Computed values

Eliashberg theory (on r2SCAN's linear response, with PBEsol's spin-orbit correction) gives Zr6AuIn (F4132) (spin-orbit: if heavy) an isotropic Migdal–Eliashberg critical temperature of 0.3 K, a superconducting transition temperature from anisotropic Eliashberg theory in r2SCAN, including any correction for spin-orbit coupling of 0.3 K, an electron-phonon coupling constant λ of 0.41, a logarithmic moment ω_log of the Eliashberg spectral function at the r2SCAN level, after any spin-orbit correction of 14.4 meV, an electronic heat capacity coefficient calculated with r2SCAN, after any correction for spin-orbit interaction of 20.82 mJ/(mol K²) and a clean-limit λ_L (r2SCAN, SOC-corrected where applicable) of 85 nm. LDA gives MgPdF6 (Pn-3) an enthalpy of formation of -2.33 eV/atom. PBEsol gives BaTa2Nb5O9 (P4/mmm) a cell volume per atom of 12.6 Å3/atom. HSE06 gives YBi7Au8O24 (Pm) a calculated E_g of 2.11 eV.